{"compound": "the reaction CH3CH2OH* → CH3CH2O* + H* on Ru(0001) precovered with 1.9 (MeCp) per nm²", "system": "1.59 nm² cell", "method": "RPBE//rev-vdW-DF2", "remark": "not checked against measurements", "reaction energy (each species adsorbed separately) [eV]": -0.51}
{"compound": "gas-phase dissociative ionization e⁻ + Ni(CO)2(NCMe) → Ni(CO)2⁺ + MeCN + 2 e⁻", "system": "NCMe: acetonitrile", "method": "ωB97M-V//ωB97X-D3(BJ)", "remark": "not checked against measurements; unsure, as CCSD(T) disagrees", "thermochemical threshold energy at 0 K [eV]": 8.17}
{"compound": "amorphous In-Zn mixed oxide with a molar In-to-Zn ratio of 1:2", "system": "Zn atom (bonded to 4 O; 3.67 Å from the defect) at an O vacancy holding one H (charge +1; as H on metal; the missing O was bonded to 1 In and 3 Zn; nearest metals Zn at 1.7 Å, Zn at 2.0 Å, Zn at 2.3 Å, In at 2.8 Å and In at 3.1 Å)", "method": "LAK on r²SCAN geometries", "remark": "such values missed their lab check; a learned potential made the glass; includes a lasting rearrangement of the glass", "quadrupole coupling C_Q of ⁶⁷Zn [MHz]": -13.8}
{"compound": "product complex of the gas-phase ligand exchange Ru(acac)2(CO)2 + SiH(CH3)3 → RuH(acac)(CO)2 + Si(CH3)3(OC(CH3)(CHC(CH3)(O)))", "system": "singlet; acac: acetylacetonate", "method": "PBE0-D3(BJ)//ωB97X-D3(BJ)", "remark": "not checked against measurements", "enthalpy at 298 K relative to the separated reactants [kJ/mol]": -33.4}